At the DFT-r2SCAN level, orthorhombic hafnium tungsten nitride Hf₃WN₆ (space group Cmc2₁, #36) shows a magnetic moment of 0.00 μB/atom.

At the DFT-r2SCAN level, Ti3MoB4 (space group Pm) shows a magnetic moment of 0.00 μB/atom.

At the DFT-r2SCAN level, Ca6MgAg2 (space group Immm) shows a magnetic moment of 0.00 μB/atom.

At the DFT-r2SCAN level, orthorhombic intermetallic Pm₂Au₅ (space group Ibam, #72) (remark: 4f moments left out) shows a magnetic moment of 0.00 μB/atom.